## amorphous In3GaZn2O8 with an amorphous Al2O3 overlayer, O atom (bonded to 1 H at 0.97 Å, 1 Al at 2.08 Å, 1 Zn at 2.08 Å and 1 Ga at 2.12 Å; bonded to the added H; 0.6 Å into the amorphous In3GaZn2O8 from the interface) at Ti on In's site with added H (charge +2; 1.9 Å into the amorphous In3GaZn2O8 from the interface) in a stack
r2SCAN ΔSCF on HSE06 geometries results
remark: atoms' shifts narrowly missed their lab check; one small model of the interface
O 1s CLS vs. the same atom with the defect absent: 2.35 eV